vapor-phase conversion of Ga(CH3)3 and GeH4 into GaH(CH3)2 and GeH3CH3 by exchange of ligands | CCSD(T)//ωB97X-D3(BJ) (remark: not checked against measurements) | Δ_rH(298 K) 6.5 kJ/mol
gas-phase reaction IrCl3 + NH3 → IrCl2(NH2) + HCl | CCSD(T)//PBE0-D3(BJ) (remark: not checked against measurements; the program warned about an electronic state) | ΔH_rxn at 298 K -20.3 kJ/mol
abstraction Hf(CH3O)4(g) + Br(g) → Hf(CH3O)3(HCHO)(g) + HBr(g) | r2SCAN-D4//ωB97X-D3(BJ) (remark: the same calculation in ωB97M-V missed its lab check on transition metals' reaction enthalpies) | Δ_rH(298 K) 7.9 kJ/mol
the gas-phase abstraction Rh(EtCp)(cod) + H → Rh(cyclo[CH2CH2CHCHCH2CHCHCH])(EtCp) + H2, cod: 1,5-cyclooctadiene | PW6B95-D3(BJ)//ωB97X-D3(BJ) (remark: the same calculation in ωB97M-V missed its lab check on transition metals' reaction enthalpies) | Δ_rH(298 K) -73.1 kJ/mol
gas-phase reaction WBr3I2 + HI → WBr2I3 + HBr | r2SCAN-D4//ωB97X-D3(BJ) (remark: the same calculation in ωB97M-V missed its lab check on transition metals' reaction enthalpies; strong spin-orbit coupling is left out) | Δ_rH(298 K) 9.4 kJ/mol
gas-phase reaction Sn(CH3)2(NH2)2 + NH3 → Sn(CH3)(NH2)3 + CH4 | PW6B95-D3(BJ)//ωB97X-D3(BJ) | Δ_rH(298 K) -25.0 kJ/mol
gas-phase protolysis Sc(Me-amd)Cp2 + N2H4 → Sc(Me-amd)(NH2NH)Cp + CpH, Me-amd: N,N'-dimethylacetamidinate | PW6B95-D3(BJ)//ωB97X-D3(BJ) (remark: the same calculation in ωB97M-V missed its lab check on transition metals' reaction enthalpies) | Δ_rH(298 K) 70.3 kJ/mol
gas-phase reaction MoF5 + HCOOH → Mo(HCOO)F4 + HF | PW6B95-D3(BJ)//ωB97X-D3(BJ) (remark: the same calculation in ωB97M-V missed its lab check on transition metals' reaction enthalpies) | Δ_rH(298 K) -20.3 kJ/mol
the gas-phase ligand exchange Rh(CH3)F5 + Al(CH3)3 → Rh(CH3)2F4 + Al(CH3)2F | PBE0-D3(BJ)//ωB97X-D3(BJ) (remark: not checked against measurements; a species has a lower, rearranged form; a species is a high-lying quartet, not what would really form) | Δ_rH(298 K) -359.2 kJ/mol
the gas-phase protolysis WH2Cp2 + CH3C(O)OH → WH(CH3C(O)O)Cp2 + H2 | ωB97M-V//ωB97X-D3(BJ) (remark: this method missed its lab check on transition metals' reaction enthalpies) | Δ_rH(298 K) -17.0 kJ/mol | ΔG of reaction at 100 °C and 1 bar 3.8 kJ/mol | ΔG of reaction at 200 °C and 1 bar 9.7 kJ/mol | ΔG of reaction at 300 °C and 1 bar 15.4 kJ/mol | ΔG of reaction at 400 °C and 1 bar 21.0 kJ/mol
gas-phase reaction Sn(CH3)2F2 + HF → Sn(CH3)F3 + CH4 | ωB97M-V//ωB97X-D3(BJ) | Δ_rH(298 K) -61.2 kJ/mol | ΔG of reaction at 100 °C and 1 bar -58.1 kJ/mol | ΔG of reaction at 200 °C and 1 bar -57.3 kJ/mol | ΔG of reaction at 300 °C and 1 bar -56.3 kJ/mol | ΔG of reaction at 400 °C and 1 bar -55.2 kJ/mol
the gas-phase abstraction SiH(N(CH3)2)3 + O → Si(N(CH3)2)3 + OH | ωB97M-V//ωB97X-D3(BJ) | Δ_rH(298 K) -28.8 kJ/mol | ΔG of reaction at 100 °C and 1 bar -44.6 kJ/mol | ΔG of reaction at 200 °C and 1 bar -48.6 kJ/mol | ΔG of reaction at 300 °C and 1 bar -52.5 kJ/mol | ΔG of reaction at 400 °C and 1 bar -56.4 kJ/mol
gas-phase reaction HfCl4 + PH3 → Hf(PH2)Cl3 + HCl | ωB97M-V//ωB97X-D3(BJ) (remark: this method missed its lab check on transition metals' reaction enthalpies) | Δ_rH(298 K) 144.7 kJ/mol | ΔG of reaction at 100 °C and 1 bar 136.8 kJ/mol | ΔG of reaction at 200 °C and 1 bar 134.6 kJ/mol | ΔG of reaction at 300 °C and 1 bar 132.2 kJ/mol | ΔG of reaction at 400 °C and 1 bar 129.7 kJ/mol
the gas-phase abstraction IrH(CO)4 + NH2 → Ir(CO)4 + NH3 | ωB97M-V//ωB97X-D3(BJ) (remark: this method missed its lab check on transition metals' reaction enthalpies; strong spin-orbit coupling is left out) | Δ_rH(298 K) -134.4 kJ/mol | ΔG of reaction at 100 °C and 1 bar -133.3 kJ/mol | ΔG of reaction at 200 °C and 1 bar -132.8 kJ/mol | ΔG of reaction at 300 °C and 1 bar -132.1 kJ/mol | ΔG of reaction at 400 °C and 1 bar -131.4 kJ/mol
vapor-phase conversion of WHF5 and BH3 into WH2F4 and BH2F by exchange of ligands | CCSD(T)//ωB97X-D3(BJ) (remark: not checked against measurements) | Δ_rH(298 K) -63.5 kJ/mol
addition reaction MoO2Cl2 + HF → MoO(OH)Cl2F in the gas phase | CCSD(T)//ωB97X-D3(BJ) (remark: not checked against measurements) | Δ_rH(298 K) 13.9 kJ/mol
gas-phase reaction SiH3N(CH3)2 + HBr → SiH3Br + HN(CH3)2 | PW6B95-D3(BJ)//ωB97X-D3(BJ) | Δ_rH(298 K) -39.4 kJ/mol
gas-phase oxidative addition Ru(CH3)Cp(CO) + Cl2 → Ru(CH3)CpCl2(CO) | PW6B95-D3(BJ)//ωB97X-D3(BJ) (remark: the same calculation in ωB97M-V missed its lab check on transition metals' reaction enthalpies) | Δ_rH(298 K) -252.8 kJ/mol
insertion SiH(CH3)3(g) + SiHCl(g) → CH3SiH(CH3)SiHClCH3(g) | PW6B95-D3(BJ)//ωB97X-D3(BJ) | Δ_rH(298 K) -192.4 kJ/mol
gas-phase reaction MoOCl4 + SiH3OSiOSiH3 → MoO(SiCl(OSiH3)2)Cl3, second reactant: a molecular model of a twofold Si, which is a silylene; surface modeled: silica | PBE0-D3(BJ)//ωB97X-D3(BJ) (remark: not checked against measurements) | Δ_rH(298 K) -228.5 kJ/mol
vapor-phase conversion of GeH2Cl2 and AlH3 into GeH3Cl and AlH2Cl by exchange of ligands | PBE0-D3(BJ)//ωB97X-D3(BJ) (remark: not checked against measurements) | Δ_rH(298 K) -92.6 kJ/mol
the gas-phase oxidative addition MoI4 + H2 → MoH2I4 | CCSD(T)//ωB97X-D3(BJ) (remark: the same calculation in ωB97M-V missed its lab check on transition metals' reaction enthalpies) | Δ_rH(298 K) 89.7 kJ/mol
the gas-phase oxidative addition Ru(CO)4 + PH3 → RuH(PH2)(CO)4 | ωB97M-V//ωB97X-D3(BJ) (remark: this method missed its lab check on transition metals' reaction enthalpies) | Δ_rH(298 K) -128.5 kJ/mol | ΔG of reaction at 100 °C and 1 bar -71.4 kJ/mol | ΔG of reaction at 200 °C and 1 bar -56.2 kJ/mol | ΔG of reaction at 300 °C and 1 bar -41.2 kJ/mol | ΔG of reaction at 400 °C and 1 bar -26.4 kJ/mol
the gas-phase protolysis Ga(OH)2F + H2O → Ga(OH)3 + HF | ωB97M-V//ωB97X-D3(BJ) | Δ_rH(298 K) 26.2 kJ/mol | ΔG of reaction at 100 °C and 1 bar 30.8 kJ/mol | ΔG of reaction at 200 °C and 1 bar 31.8 kJ/mol | ΔG of reaction at 300 °C and 1 bar 32.7 kJ/mol | ΔG of reaction at 400 °C and 1 bar 33.5 kJ/mol